We ran transition-state theory on optB88-vdW//r2SCAN+rVV10 on the reaction RuO4 → RuO3* + O* at a full inhibitor layer of butyl(dimethylamino)dimethylsilane (bound by SiMe2(nBu)(NMe2) → SiC8H20N* + ½ H2; 1.3 per nm²) on bare copper(111) (1.48 nm² periodic slab, gas held at 10 Pa) (remark: not checked against measurements; with estimated vibrations) and found that its Arrhenius activation energy of the reaction from the adsorbed state (250 °C) is 1.17 eV, its log10 of the rate constant of the reaction from the adsorbed state in s⁻¹ (250 °C) is 1.9, its log10 of the reverse rate constant in s⁻¹ (250 °C) is 12.4 and its log10 of the forward rate per site in s⁻¹, ignoring the reverse reaction (250 °C) is 1.9.

When the reaction N-H* + HfCp(NMe2)3 → N-Hf(C5H5)(NMe2)2* + HNMe2 (HfCp(NMe2)3 = (cyclopentadienyl)tris(dimethylamido)hafnium) on α-cristobalite SiO2(101) with 4.9 NH2 per nm² (1.63 nm² cell, gas at 10 Pa) is calculated with transition-state theory on HSE06-D3(BJ)//r2SCAN+rVV10 (remark: r2SCAN+rVV10 missed its lab check on sticking probabilities; the slab has a lower form; the surface is metastable, as it has a lower form), the Arrhenius activation energy of the reaction from the adsorbed state (250 °C) is 0.48 eV, the log10 of the rate constant of the reaction from the adsorbed state in s⁻¹ (250 °C) is 6.2, the log10 of the reverse rate constant in s⁻¹ (250 °C) is 9.4 and the log10 of the reaction probability per collision (250 °C) is -4.6.

When the reaction O-H* + LaCp3 → O-La(C5H5)2* + CpH (LaCp3 = tris(cyclopentadienyl)lanthanum) at a full inhibitor layer of (dimethylamino)trimethylsilane (bound by SiMe3(NMe2) + H* → SiC3H9* + C2H7N; 2.5 per nm²), less one molecule per cell, on amorphous HfO2 with 6.7×10¹⁴ OH/cm² (1.19 nm² periodic slab, gas held at 10 Pa) is calculated with transition-state theory on r2SCAN+rVV10 (remark: not checked against measurements; one patch of a glass that a learned potential made; with estimated vibrations), the Arrhenius activation energy of the reaction from the adsorbed state (250 °C) is 1.09 eV, the log10 of the prefactor of the reaction from the adsorbed state in s⁻¹ (250 °C) is 13.1, the log10 of the rate constant of the reaction from the adsorbed state in s⁻¹ (250 °C) is 2.6, the log10 of the reverse rate constant in s⁻¹ (250 °C) is 8.8 and the log10 of the reaction probability per collision (250 °C) is -4.7.

We ran transition-state theory on r2SCAN+rVV10 on the reaction Ru(EtCp)2 → C14H17Ru* + H* (by C-H scission; Ru(EtCp)2 = bis(ethylcyclopentadienyl)ruthenium) at a full inhibitor layer of benzoic acid (bound by PhCOOH → C7H5O2* + ½ H2; 1.9 per nm²) on bare Ru(0001) (1.57 nm² cell, gas at 10 Pa) (remark: not checked against measurements; the inhibitors move aside, over an unknown barrier; with estimated vibrations) and found that its Arrhenius activation energy of the reaction from the adsorbed state (250 °C) is 1.32 eV, its log10 of the prefactor of the reaction from the adsorbed state in s⁻¹ (250 °C) is 12.8, its log10 of the rate constant of the reaction from the adsorbed state in s⁻¹ (250 °C) is 0.2, its log10 of the reverse rate constant in s⁻¹ (250 °C) is 11.9 and its log10 of the reaction probability per collision (250 °C) is -10.0.